* Ti5VGa6 (Immm): r²SCAN ρλ along the worst axis 25.6 ×10⁻¹⁶ Ω m²
* Zn₇Au₄La₃ (C2/m, monoclinic): r²SCAN ρλ along the worst axis 30.5 ×10⁻¹⁶ Ω m²